{"formula": "amorphous InGaZnO4 of low density (4.75 g/cm³)", "case": "O atom (neighbours Zn at 1.90 Å (which has 4 O), In at 2.07 Å (5 O), In at 2.08 Å (4 O); 2.48 Å from the defect) at an O vacancy holding two H (charge +1; as two H on metals; the missing O was bonded to 2 In and 1 Ga; nearest metals Ga at 1.7 Å, In at 2.0 Å, In at 2.4 Å, Ga at 3.3 Å and Zn at 3.9 Å)", "xc": "LAK on r²SCAN geometries", "remark": "a learned potential made the glass; the structure isn't a minimum in HSE06; this form is never the stable one in HSE06", "isotropic component of the ¹⁷O hyperfine tensor [MHz]": -39.3, "smallest-magnitude ¹⁷O A-tensor principal component [MHz]": -30.4, "¹⁷O hyperfine coupling Ayy (intermediate-magnitude principal value) [MHz]": -31.2, "principal value of A(¹⁷O) with the largest magnitude [MHz]": -56.2}